C on O's site next to a vacancy of O in monoclinic HfO2 in P21/c was studied in HSE06, where its E_bind (energy cost of separating the pair) for Fermi level in the middle of the gap equals 1.58 eV, its E_bind (energy cost of separating the pair) for Fermi level at the conduction band minimum equals -0.13 eV and its E_bind (energy cost of separating the pair) for neutral pair from neutral constituents equals 3.82 eV.